- Sc4N3 in R-3m: phonons alone in PBEsol, at 300 K electron λ_mfp(300 K) 15.1 nm
- hexagonal molybdenum monophosphide: phonons alone in PBEsol, at 300 K electron λ_mfp(300 K) 11.3 nm